Simulation summary

* Si, N at a substitutional site complexed with C at a substitutional site, charge 0, spin 1/2, about C3v symmetry, nucleus: Si with 4 Si at 2.35 to 2.38 Å, 3.38 Å from the atom with the most spin, mean of 3 alike: PBEsol on HSE06 geometries (remark: sensitive to the k-mesh; rough, as it's sensitive to the k-mesh; the isotropic part lacks core polarization) A_iso(²⁹Si) -15.3 MHz, ²⁹Si anisotropic hyperfine parameter b (with A∥ = a + 2b) -4.01 MHz
* α-quartz O2Si, missing Si atom complexed with a Zr-for-Si substitution, charge -1, spin 1/2, about C1 symmetry, nucleus: Si with 4 O at 1.61 Å, 3.26 Å from the atom with the most spin: HSE06 (remark: the isotropic part lacks core polarization) A_iso(²⁹Si) 0.32 MHz, ²⁹Si anisotropic hyperfine parameter b (with A∥ = a + 2b) -0.34 MHz
* 4H-CSi, missing C atom complexed with a Mg-for-Si substitution, 4H polytype, charge -1, spin 1/2, on the hexagonal site of C and the quasi-cubic site of Si, about Cs symmetry, nucleus: Si with 4 C at 1.88 to 1.89 Å, 3.01 Å from the atom with the most spin: DD-PBE0 on HSE06 geometries (remark: the isotropic part lacks core polarization) A_iso(²⁹Si) -28.3 MHz, ²⁹Si anisotropic hyperfine parameter b (with A∥ = a + 2b) -2.58 MHz
* β-Si3N4 (P63/m), Si on N's site, charge 0, spin 1/2, on the N site with 3 Si at a mean 1.73 Å, about C3h symmetry, nucleus: Si with 3 Si at 2.12 Å, part of the defect and with the most spin: DD-PBE0 on HSE06 geometries (remark: this charge is never the stable one; the isotropic part lacks core polarization) A_iso(²⁹Si) -77.5 MHz, ²⁹Si anisotropic hyperfine parameter b (with A∥ = a + 2b) -80.3 MHz